First-principles data

| compound | space group | system | theory | remark | initial-state As 3d binding-energy shift from the perfect crystal (one atom 1.2 Å from the defect's centre) [eV] | initial-state As 3d binding-energy shift from the perfect crystal (mean over 2 atoms 2.9 Å from the defect's centre) [eV] | initial-state As 3d binding-energy shift from the perfect crystal (mean over 2 atoms 3.1 Å from the defect's centre) [eV] | initial-state As 3d binding-energy shift from the perfect crystal (one atom 3.9 Å from the defect's centre) [eV] | initial-state As 3d binding-energy shift from the perfect crystal (one atom 4.1 Å from the defect's centre) [eV] |
|---|---|---|---|---|---|---|---|---|---|
| zinc-blende GaAs | F-43m | B on Ga's site next to Cu on Ga's site, charge -2 | r2SCAN meta-GGA | such values missed their lab check; one k-point can split like atoms by about 0.3 eV | -0.72 | -0.20 | -0.92 | -0.14 | -0.88 |